Simulation summary

O48Rh16SbW7 (Fmmm, orthorhombic), no spin by r²SCAN → ΔH_f -1.49 eV/atom
Ca2O8Sn3 (R-3m, rhombohedral) by r²SCAN+rVV10 → ΔH_f -2.39 eV/atom